When a Si dangling bond (backed by three Si, a model of the Pb1 centre) with added CH3 near the interface of SiO₂/Si(001) (distance from interface 2 into the Si: 0.7 Å) is calculated with hybrid DFT (HSE06) (remark: one site in one model; shallow levels aren't counted; a lower structure may be missing), the stable charge across the gap of Si is 0.00 e.

When an O vacancy near the interface of HfO₂ on SiO₂ on Si(001) (lower Si(001)/a-SiO₂ interface (interface 4), 0.9 Å into the a-SiO₂, site bonded to 2 Si) is calculated with DFT (r2SCAN) (remark: one site in one model; shallow levels aren't counted), the stable charge across the gap of Si is 0.00 e.

When a Si dangling bond (backed by three Si) with added F near the interface of Al2O3 on Si(001) (0.9 Å into the Si from interface 1, the upper (001) face of Si against Al2O3) is calculated with HISS (remark: one site in one model; shallow levels aren't counted; a lower structure may be missing; the passivant also bonds to other atoms), the stable charge across the gap of Si is 0.00 e.

When a Si dangling bond (backed by three Si, a centre of the Pb family) with added H near the interface of Si2N2O on Si(001) (0.9 Å into the Si from interface 1) is calculated with hybrid DFT (HSE06) (remark: one site in one model; shallow levels aren't counted; a lower structure may be missing), the stable charge across the gap of Si is 0.00 e.

We ran DFT (r2SCAN) on a Si dangling bond (backed by two N and one O) with added O near the interface of Si4O5N2 on Si(001) (1.9 angstroms inside the Si₄O₅N₂ (amorphous) from interface 1) (remark: one site in one model; shallow levels aren't counted; a lower structure may be missing; the passivant also bonds to other atoms) and found that its stable charge across the gap of Si is -1 e.

We ran HISS on a Si dangling bond (backed by two Si and one O) with B in place of the Si near the interface of HfO2 on Si(001) (at a depth of 0.6 Å in Si, measured from interface 2 between its lower (001) face and HfO₂) (remark: one site in one model; shallow levels aren't counted) and found that its stable charge across the gap of Si is 0.00 e.